V_O + N near the interface of a-HfO2 on a-SiO2 (model 2), at a depth of 0.3 Å in amorphous HfO2 from interface 1 by r2SCAN (remark: one site in one model; a lower structure may be missing; the passivant doesn't stay bonded at the defect; includes a wider rearrangement of the stack; its depth differs with its charge; not checked against measurements) => binding energy (positive if bound) relative to a free N atom (Fermi level at the VBM of amorphous HfO2) 3.32 eV
c-boron nitride, Mg-Be pair (MgB–BeB), charge -1, spin 1/2, about Cs symmetry, nucleus: N with 3 B at 1.53 to 1.54 Å and 1 Be at 1.67 Å, 2.42 Å from the atom with the most spin by HSE06 => isotropic ¹⁴N hyperfine coupling a 12.8 MHz, axial ¹⁴N hyperfine coupling b (A∥ = a + 2b) 7.41 MHz, quadrupole coupling eQVzz/h of ¹⁴N -1.03 MHz, field-gradient asymmetry η 0.13, net spin on the atom (in its Voronoi cell) 0.121 electrons, net s spin on the atom (in its PAW sphere) 0.006 electrons
amorphous In-Ga mixed oxide with a molar In-to-Ga ratio of 2:1, O atom (bonded to 1 In and 2 Ga at 1.86 to 2.22 Å), quenched structure 8, no defects by HSE06 on r2SCAN geometries (remark: such values missed their lab check; a learned potential made the glass) => quadrupole coupling C_Q of ¹⁷O 5.17 MHz
extra Ir atom in OSG (SiCOH) with a methyl group on every Si, cell average, taking the minimum-energy configuration from each cell by HSE06 on r2SCAN geometries (remark: not checked against measurements; the glass is a bond-switching model) => transition level above valence band (+2/+1) 0.23 eV, transition level above valence band (+1/0) 3.02 eV, transition level above valence band (0/-1) 4.31 eV
α-cristobalite SiO2(101) with 4.9 Si-H per nm², surface Si atom (bonded to H and 2 O, and to O of the adsorbate; 0.4 Å above the adsorbate-free surface's top heavy atom) beside adsorbed atomic O, coverage 0.61 per nm² by r2SCAN ΔSCF on r2SCAN+rVV10 geometries (remark: its lab check passed, but had no case like this; at best metastable, as a reacted form is lower; a bond of the surface opens) => core-level Si 2p3/2 binding energy (from the vacuum level of the adsorbate-free surface, calibrated to one measured line) 108.06 eV, core-level Si 2p3/2 binding-energy shift (relative to the substrate's own line) -0.31 eV, initial-state part of the Si 2p3/2 shift (relative to the substrate's own line) -0.31 eV, final-state (screening) part of the Si 2p3/2 shift (relative to the substrate's own line) 0.00 eV
molybdenum (Mo) [Im-3m, no. 229], ordered alloy with zirconium at a site fraction x = 1/16 on the molybdenum sublattice, neutral Mo15Zr supercell, space group Pm-3m, uniaxial tension along [100], transverse stresses relaxed by RPBE => true tensile stress (at 12.5% tensile strain) 24.9 GPa, true tensile stress (at 15% tensile strain) 24.3 GPa
bare Al(111), N atom (in N2, which has no bond to the surface; bonded to N; one of 2 alike) of reacted N2O (split into N2 (with no bond to the surface) and O (on Al)), coverage 0.91 per nm² by r2SCAN ΔSCF on r2SCAN+rVV10 geometries (remark: its lab check passed, but had no case like this; other products may be lower; a charge-transfer final state, so the main line may lie higher) => core-level N 1s binding energy (from the Fermi level, calibrated to one measured line) 400.63 eV
bare AlN(10-10), ordered monolayer of the carboxylic acid C7H6O2 (R-COOH → RCOO* + H*, R = phenyl, H* on a surface anion), 4.32 molecules per nm², 2 per cell by optB88-vdW on rev-vdW-DF2 geometries (remark: not checked against measurements) => reaction energy per molecule (from the uncoated surface and the gas, negative if favourable) -4.58 eV